First-principles data

Compound; Symmetry; System; Functional; ΔE_sub [eV]
TiNiSi; P-62m; Ga substituting for Si (next to 3 Ni and 6 Ti), 1 in 9; PET-OMat-S (machine-learned potential); 1.02